First-principles data

Crystal & Space group & Case & Functional & Remark & ²⁷Al principal hyperfine constant Aii (smallest in magnitude) [MHz] & Intermediate-magnitude principal component of A(²⁷Al) [MHz] & Largest-magnitude principal value of the ²⁷Al hyperfine tensor [MHz] \\
\hline
α-Al2O3 & R-3c & Mo on Al's site, charge +1, spin 1, about C1 symmetry, nucleus: Al with 6 O at 1.85 to 1.98 Å, 3.55 Å from the atom with the most spin, mean of 2 alike & HSE06 & the isotropic part lacks core polarization & 4.44 & 4.54 & 6.65 \\